Au4Ga3Bi3 (space group P3m1), +1% biaxial strain in the (0001) plane by MS-PBEl -> electronic density of states near the Fermi level (within about 0.2 eV) 0.387 states/eV per atom
WRhNi2 (space group I4/mmm), -1.5% biaxial strain in the (100) plane, other dimensions held by r2SCAN -> electronic density of states near the Fermi level (within about 0.2 eV) 0.641 states/eV per atom, mean Fermi velocity ⟨vF⟩ 3.549 10⁵ m/s, energy relative to the unstrained structure 10.85 meV per atom, average in-plane stress (σxx + σyy)/2 (tensile > 0) -9.691 GPa
PtCu3 (space group P4/nmm), +1.2% biaxial strain in the (001) plane by LDA -> electronic density of states near the Fermi level (within about 0.2 eV) 0.505 states/eV per atom
SrScS2 (space group R-3m), on the lattice of CaScS2 by PBEsol -> electronic density of states near the Fermi level (within about 0.2 eV) 0.373 states/eV per atom, mean Fermi velocity ⟨vF⟩ 5.845 10⁵ m/s, shear modulus (VRH average) 60.55 GPa, E_VRH 153.8 GPa, elastic tensor component C11 181.2 GPa, elastic tensor component C12 56.13 GPa